DFT results

DFT-PBEsol run on HfNb2AlC2 in P63/mmc finished: compression modulus = 201 GPa
MACE-MPA-0 (machine-learned potential) run on Ga6As4PSb in P1 finished: compression modulus = 49 GPa
SevenNet-0 (machine-learned potential) run on CaSrCsO6I in R3 finished: compression modulus = 64 GPa
DFT-PBEsol run on Y3Ag2Si4 in C2/m finished: compression modulus = 98 GPa